Computed values

Compound & System & Functional & Remark & Result \\
\hline
adsorbed (CH₃)₃CNH₂ on Ru(0001) bearing 1.3 preadsorbed 1,5-cyclooctadiene (cod) molecules per nm² & 1.59 nm² cell, cod: 1,5-cyclooctadiene & RPBE//rev-vdW-DF2 & the same calculation in rev-vdW-DF2 missed its lab check on clean surfaces & adsorption energy (negative if bound) 0.03 eV \\
H₂ adsorbed on the Ir(211) surface with 2.2 preadsorbed EtCp ligands per nm² & 1.82 nm² cell & rev-vdW-DF2 & this method missed its lab check on clean surfaces & adsorption energy (negative if bound) -0.07 eV \\
BH₃ adsorbed on N(CH₃)₂-precovered Mo(110) with 2.7 N(CH₃)₂ per nm² & 1.12 nm² cell & rev-vdW-DF2 & this method missed its lab check on clean surfaces & adsorption energy (negative if bound) -3.02 eV; change in adsorption energy from the clean surface (positive if weaker) -0.05 eV \\
OH adsorbed on GaN(10-10), with one OH on each top Ga and one H on each top N & coverage 1.01 per nm², intact & rev-vdW-DF2//r2SCAN+rVV10 & not checked against measurements; at best metastable, as a reacted form is lower in r2SCAN+rVV10 & adsorption energy (negative if bound) -0.62 eV \\